Computed values

- methylated amorphous SiO2 (a model of SiOCH), with 2.8 Si-CH3 and 1.4 OH per nm², reaction OH* + HexSH → C6H13S* + H2O (HexSH = hexanethiol), 1.45 nm² cell, gas at 10 Pa: transition-state theory on rev-vdW-DF2//r²SCAN+rVV10 (remark: this method missed its lab check on sticking probabilities; one patch of a glass that a learned potential made; the slab may have a lower form) common logarithm of the net per-site reaction rate in s⁻¹ at 150 °C, competition from other reactions ignored -12.0, common logarithm of the net per-site reaction rate in s⁻¹ at 250 °C, competition from other reactions ignored -10.0, common logarithm of the net per-site reaction rate in s⁻¹ at 350 °C, competition from other reactions ignored -8.7, common logarithm of the net per-site reaction rate in s⁻¹ at 450 °C, competition from other reactions ignored -7.7